Calculated properties

[PBE+D3(BJ)] AlB3N4 [Pmm2], at 4 GPa: lattice constant a = 2.625 Å, lattice constant b = 6.107 Å, lattice constant c = 4.690 Å, density = 2.550 g/cm³, mean distance to the nearest neighbour = 1.493 Å, shortest distance from B to its first shell of neighbours = 1.360 Å
[r2SCAN] LaAlO3 [I4/mcm], +3% shear strain between [110] and [001]: mean distance to the nearest neighbour = 2.022 Å, shortest distance from Al to its first shell of neighbours = 1.898 Å, longest distance from Al to its first shell of neighbours = 1.906 Å
[HSE06@PBE] H2SO4 [P212121]: calculated smallest direct gap = 8.553 eV
[MACE-MPA-0 (machine-learned potential)] AsFeNi2O6 [R3]: volume = 10 Å³/atom